At the r²SCAN+rVV10 level, a free-standing (011)-oriented film of polar orthorhombic HfO₂ (Pmn21, 5 cation layers thick) (indexed on a 3.4 × 5.1 × 3.8 Å cell, with 2 × (O replaced by NH) on each face per 43 Å² cell) (remark: not checked against measurements; it may have no barrier to the lower form; sensitive to the arrangement of H; only metastable; the k-mesh can miss a band edge) shows an ionization potential (IP) on the positive-polarization side of 3.57 eV, an E_vac − E_VBM at the negative polar surface of 5.74 eV, an electron affinity (positive polarization face) of 1.58 eV, an electron affinity χ of the negatively poled surface of 3.75 eV and a theoretical Eg (counting any surface states) of 2.0 eV.
According to one-shot HSE06 on r²SCAN+rVV10 orbitals and geometries, a freestanding ZrO₂ membrane with (111) faces and 5 cation layers, derived from the cubic Fm-3m polymorph (with 1 HF taken up on each face per 45 Å² cell) (remark: not checked against measurements; the film left that phase as it relaxed, and what it became depends on the search; sensitive to the arrangement of H; the k-mesh can miss a band edge) has an average ionization potential of the two surfaces of 8.26 eV, an electron affinity averaged over both surfaces of 2.46 eV and a theoretical Eg (counting any surface states) of 5.8 eV.